Formula; Space group; Case; Theory; Result; observed
orthorhombic Fe₃NiB₂; Fmm2, No. 42; -1% uniaxial strain along [001]; GGA-PBEsol; net magnetic moment 1.0 μB/atom; -
zinc-blende GaP; F-43m; -; GW (G0W0 from PBE); theoretical band gap 2.1 eV; band gap = 2.24 eV (sphalerite, 298 K)
trigonal HfSeS; P3̄m1, No. 164; +3% biaxial strain in the (0001) plane, other dimensions held; PBE+D3(BJ); lowest optical phonon at the zone centre (negative if imaginary) 14.94 cm⁻¹; -
tetragonal Ga₄PBi₂Sb; I4̄2m, No. 121; -; PBE+D3; formation energy -0.1 eV/atom; -
wurtzite AlN; P6₃mc, No. 186; -; GLLB-SC; hole mass (harmonic mean over directions) 0.741 m_e; -
trigonal Mg₄TiSiO₈; P3m1, No. 156; -; GGA-PBEsol; formation energy -2.9 eV/atom; -
CsCl-type CaTl; Pm3̄m, No. 221; -; WC; "density of states within about 0.2 eV of the Fermi level 0.487 states/eV per atom; mean Fermi velocity 9.080 10⁵ m/s"; -
fluorite-type MgF₂; Fm3̄m, No. 225; -; GW (G0W0 from PBE); theoretical band gap 10.4 eV; MgF2 (P42/mnm): band gap = 12.0 eV
cubic TiPtAl₂; Fm3̄m, No. 225; on the lattice of TiNiAl2; GGA-PBE; bulk modulus 190 GPa; -
trigonal NbMo₂S₃Se₃; P3m1, No. 156; -; PBE+rVV10L; density of states within about 0.2 eV of the Fermi level 0.288 states/eV per atom; -
orthorhombic BaSrZr₂O₆; Imm2, No. 44; -3% biaxial strain in the (010) plane, other dimensions held; revPBE; theoretical smallest direct gap 3.785 eV; -
trigonal Cd₃ZnSe₂Te₂; P3m1, No. 156; -; SevenNet-0 (machine-learned potential); "elastic constant C44 10.23 GPa; Poisson's ratio (Hill average) 0.370; longitudinal speed of sound in a polycrystal 3.172 km/s; transverse speed of sound in a polycrystal 1.442 km/s; elastic Debye temperature 153.6 K"; -
trigonal NaCaLaCl₆; P312, No. 149; -; GGA-PBE; "hole mass (harmonic mean over directions) 1.701 m_e; shear modulus (Hill average) 10.66 GPa; Young's modulus (Hill average) 27.91 GPa; elastic constant C11 37.13 GPa; elastic constant C12 18.78 GPa"; -
cubic LaCoO₃; -; at 2.5 GPa; WC; "density of states within about 0.2 eV of the Fermi level 0.835 states/eV per atom; spin polarisation near the Fermi level -80.01 %"; -
trigonal SiSn; P3m1, No. 156; -; GGA-PBE; "density 4.381 g/cm³; mean distance to the nearest neighbour 2.545 Å; lattice constant a 4.256 Å; lattice constant c 10.64 Å; mean distance from the Sn site to its 4 nearest neighbours 2.729 Å"; -
trigonal CdHg₃Zn₂O₆; P3m1, No. 156; -; r2SCAN meta-GGA; formation energy -0.8 eV/atom; -